DFT results

LAK on r2SCAN+rVV10 geometries run on γ-InSe in space group R3m with Si on 3.12% of its In sites, N(Si) = 5.3×10²⁰ cm⁻³, bulk layered crystal, periodic array of neutral dopants, site beside 3 Se and 1 In (in its layer's upper half, along z), at the undoped r2SCAN+rVV10 lattice, site symmetry 3m, no spin-orbit coupling (remark: not checked against measurements; another form is close in energy, and other methods may prefer it) finished: rms electron–impurity matrix element times supercell volume at momentum transfer 0.94 Å⁻¹, 0.76 eV from the band edge = 39 eV Å³
TASK on r2SCAN geometries run on P63mc phase of AlN incorporating 1.3×10²¹ As atoms per cm³ in place of 2.78% of its N atoms, periodic array of neutral dopants, at the undoped r2SCAN lattice, no spin-orbit coupling (remark: not checked against measurements) finished: rms electron–impurity matrix element times supercell volume at momentum transfer 0.63 Å⁻¹, 0.80 eV from the band edge = 86 eV Å³
r2SCAN run on GaP (F-43m) with 6.25% of the P atoms replaced by O (1.5×10²¹ cm⁻³), periodic array of neutral dopants, at the undoped r2SCAN lattice, no spin-orbit coupling (remark: not checked against measurements) finished: rms electron–impurity matrix element times supercell volume at momentum transfer 1.15 Å⁻¹, 0.03 eV from the band edge = 59 eV Å³
TASK on r2SCAN geometries run on InP (space group F-43m) doped with 3.1×10²⁰ cm⁻³ B occupying 1.56% of the In sublattice, periodic array of neutral dopants, at the undoped r2SCAN+rVV10 lattice, no spin-orbit coupling (remark: not checked against measurements) finished: rms electron–impurity matrix element times supercell volume at momentum transfer 0.93 Å⁻¹, 0.88 eV from the band edge = 250 eV Å³